Simulation summary

LaAgAu$_{3}$In (R3m) was studied in PBE0-1/3 (remark: doubtful: it includes the strain energy of another functional's geometry), where its formation energy referenced to the F-43m phases of LaAg$_{4}$In and LaAu$_{4}$In equals -20.63 meV/atom.